First-principles data

At the DFT (r2SCAN) level, intermetallic TiIrZnAl [F4̄3m] shows a gap slope with pressure of 8.3 meV/GPa, a calculated gap slope with log volume of -1.53 eV, a calculated least direct gap slope with log volume of -1.74 eV and a hydrostatic bulk modulus of 185 GPa. At the r²SCAN+rVV10 level, BaPbHgO₂Br₂ [Cm] shows a gap slope with pressure of 4.2 meV/GPa, a calculated gap slope with log volume of -0.16 eV, a calculated least direct gap slope with log volume of 0.25 eV and a hydrostatic bulk modulus of 37.6 GPa. At the r²SCAN+rVV10 level, C₁₁H₈FeN₄O₇ [P1̄] shows a gap slope with pressure of 16.4 meV/GPa, a calculated gap slope with log volume of -0.27 eV, a calculated least direct gap slope with log volume of -0.20 eV, a log moment slope with log volume of -0.21 and a hydrostatic bulk modulus of 16.2 GPa. At the r²SCAN+U level, angelellite (Fe4O3(AsO4)2) [P-1] shows a gap slope with pressure of -11.7 meV/GPa, a calculated gap slope with log volume of 1.50 eV, a calculated least direct gap slope with log volume of 1.17 eV, a log moment slope with log volume of 0.08 and a hydrostatic bulk modulus of 128 GPa.